Calculated properties

According to DFT (r2SCAN), rhombohedral GdPdAs [R3m] (remark: the magnetic order is undecided) has a magnetization M of 0.00 μB/atom.